Calculated properties

compound  space group  case  theory  result
Ru2Co(0001) surface  #164  18.9 Å film  optB88-vdW  electronic density of states near the Fermi level (within about 0.2 eV) 1.508 states/eV per atom; spin polarization near the Fermi level -2.60 %; largest on-site spin moment 0.846 μ_B
ScPtNiGa(11-20) surface  #187  6.2 Å film  DFT (r2SCAN)  electronic density of states near the Fermi level (within about 0.2 eV) 0.688 states/eV per atom
Sr2Cu(100) surface  #139  9.5 Å film  hybrid DFT (HSE06)  electronic density of states near the Fermi level (within about 0.2 eV) 0.747 states/eV per atom
TaNbSn(110) surface  #107  12.4 Å film  hybrid DFT (HSE06)  electronic density of states near the Fermi level (within about 0.2 eV) 0.563 states/eV per atom